First-principles data

Within r2SCAN meta-GGA, Ca3Mg2Zn9 (Immm, no. 71) is found to have a 3d orbital population per Zn atom (occupied states) of 10 and an occupied Zn 3d band center relative to the Fermi level of -7.43 eV.